Q: What does MACE-MPA-0 (machine-learned potential) give for the (101̄0) Hf₅In surface in P6̄2m (18.8 Å thick)?
A: The E_surf is 1.97 J/m^2.

Task: estimate the rev-vdW-DF2 result for Sn₂PtS₂Se₄ in Cm.
Answer: effective mass of electrons 0.34 m_e

Q: What does SevenNet-0 (machine-learned potential) give for the (010) Ti₆WAl₅ surface in Cmmm (6.2 Å thick)?
A: The E_surf is 1.71 J/m^2.

Task: estimate the DFT-r2SCAN result for P substituting for O (1-fold site) in α-V2O5 in Pmmn (1 in 20) (remark: doubtful).
Answer: largest local magnetic moment (spin contribution) 1.245 μB

Q: What does vdW-DF3-opt2 give for BaSr₃Ni₂H₈ in Amm2?
A: The formation energy referenced to the I4/mmm phases of Sr₂NiH₄ and Ba₂NiH₄ is 7.401 meV atom⁻¹.

Task: estimate the PET-MAD-S 1.6 (machine-learned potential) result for Sr₄Ca₃ in I4/mmm (remark: doubtful: it relaxed to a cell whose proportions differ from the given one's by over 8%).
Answer: mean atomic volume 50.2 Å3/atom

Task: estimate the DFT-PBEsol result for the (110) PuIn surface in P4/mmm (8.8 Å thick).
Answer: total magnetic moment per atom 2.87 μ_B/atom

Task: estimate the DFT-PBEsol result for the neutral point defect v_Ta (site 3 of 3) in Ta₃V₄Sn in P4/mmm (32-atom supercell, elemental reference states).
Answer: defect formation energy 3.15 eV

Task: estimate the DFT-r2SCAN result for the neutral point defect Te_Fe in FePTe in P2₁/c (supercell of 36 atoms).
Answer: average outward movement of the atoms coordinating the defect site 0.280 Å and maximum atomic displacement in the host lattice 0.369 Å

Task: estimate the DFT-r2SCAN result for TiFe2Co5 in I4/mmm (remark: doubtful).
Answer: enthalpy of formation -0.19 eV atom⁻¹

Task: estimate the DD-r2SCANH result for the point defect Bi_Sn in SrSnO₃ in Cmcm (1 out of 6).
Answer: calculated electronic gap between occupied and empty levels 1.435 eV, net μ_spin per cell 1 μB and largest local magnetic moment (spin contribution) 0.160 μB

Q: What does AM05 give for the point defect Mo_Ga in delafossite CuGaO₂ (x_Mo = 14.3%)?
A: The net μ_spin per cell is 3 μB and the largest local magnetic moment (spin contribution) is 2.339 μB.

Task: estimate the DFT-HSE06 result for the point defect Li_Ti in NiAs-type TiSe in P6₃/mmc (1 out of 18).
Answer: substitutional energy -0.05 eV

Task: estimate the DFT-PBEsol result for a neutral O vacancy (3-fold site) in NaInGe2O6 in C2/c (40-atom cell, from the pure elements).
Answer: defect formation energy 3.21 eV

Q: What does DFT-r2SCAN give for the point defect Ir_Ga in V₂GaC MAX phase (x_Ir = 12.5%)?
A: The lattice parameter a is 2.912 Å, the length of lattice vector c is 12.82 Å, the average nearest-neighbor distance at the 12-coordinate dopant site is 2.804 Å and the lattice volume change on a per-atom basis is -0.129 %.

Q: What does PET-OMat-S (machine-learned potential) give for Mn3Co2Te6 in R-3?
A: The Hill shear modulus is 28.94 GPa, the VRH-averaged elastic modulus E is 70.13 GPa, the C11 is 76.46 GPa, the C12 is 15.15 GPa, the C13 is 27.93 GPa and the C33 is 69.93 GPa.

Q: What does DFT-PBEsol give for the point defect Zn_Li (site 2 of 2) in CsLi₂YBr₆ in P1 (1 out of 6)?
A: The substitutional energy is 3.29 eV.

Task: estimate the SevenNet-0 (machine-learned potential) result for the neutral point defect V_F (site 1 of 2) in Li₂PtF₆ in P4₂/mnm (36-atom supercell, elemental reference states).
Answer: defect formation energy 2.32 eV

Q: What does mTASK give for the (110) Mg₃BN₃ surface in P4/mmm (10.9 Å thick)?
A: The ionisation energy is 3.14 eV.

Q: What does TM give for Ca3Zn4 in Immm?
A: The density of electronic states g(E) within roughly 0.2 eV on either side of the Fermi level is 0.738 states/eV per atom.

Task: estimate the DFT-PBEsol result for CaPdSeO6 in P312.
Answer: Hill shear modulus 57.00 GPa, VRH-averaged elastic modulus E 147.1 GPa, C11 261.3 GPa, C12 120.3 GPa and C13 63.20 GPa

Q: What does DFT-PBEsol give for the point defect Zn_Pt in L12 MnPt₃ in Pm3̄m (1 out of 24) (remark: doubtful)?
A: The net μ_spin per cell is 33.25 μB.

Task: estimate the AM05 result for NbVIr₆ in P6̄m2.
Answer: enthalpy of formation -0.53 eV atom⁻¹

Q: What does PET-OMat-S (machine-learned potential) give for MgCdZnTe₃ in Cm (remark: without LO-TO splitting)?
A: The highest optical phonon frequency at Γ is 244 1/cm.